DFT results

hydroxylated monoclinic HfO2(-111), with 2.3 terminal OH and 2.3 bridging OH per nm², surface Hf atom (bonded to 6 O, and to F of the adsorbate; 1.8 Å below the adsorbate-free surface's top heavy atom) beside intact adsorbed SF4, coverage 0.76 per nm² by r2SCAN on r2SCAN+rVV10 geometries (remark: partly dissociated, with a bond stretched by over 18%; at best metastable, as a reacted form is lower) => Bader charge on Hf in the ground state 2.70 e, Bader charge on core-ionised Hf, counting the hole's positive charge 2.85 e